Computed values

ZrTa3V8 (P3m1), neutral V vacancy (site 1 of 4), 36-atom cell, from the pure elements; r²SCAN+SOC (remark: doubtful: it includes the strain energy of another functional's geometry); defect formation energy: 2.56 eV
NbW3S6Te2 (P3m1, no. 156); HSE06+D3(BJ); average DOS within approximately ±0.4 eV of the Fermi level: 0.211 states/eV per atom
InAlSe2 (C2/c), (100) surface, 12.0 Å film; DFT (r2SCAN); mean nearest-neighbor separation: 2.531 Å; film thickness (nucleus to nucleus): 10.56 Å; smallest interatomic separation: 2.397 Å
FrZnBi (P-6m2, no. 187); optPBE-vdW (remark: doubtful: it includes the strain energy of another functional's geometry); ΔE_f: -0.30 eV per atom